GGA-PBEsol predicts that a neutral vacancy on the Sc sublattice in ScRh3B2 (P6/mmm) (36-atom cell) has a DOS within ~0.4 eV of EF of 0.408 states/eV per atom.